Simulation summary

With r2SCAN, we obtain for the (1 1 0) surface plane of Zr2Sc6N (space group C2/c) (a half-occupied layer of Sc termination above Sc and Sc) an electron work function of 3.04 eV.